DFT results

Task: estimate the HSE06 result for a (11-20)-oriented hexagonal CaLaRh4In2 surface (P-6m2, #187) (6.8 Å thick film).
Answer: calculated bandgap energy 0.00 eV

Task: estimate the r2SCAN result for a (100)-oriented monoclinic Pd2TeSe2S surface (P2_1, #4) (6.1 Å thick film).
Answer: EA 4.30 eV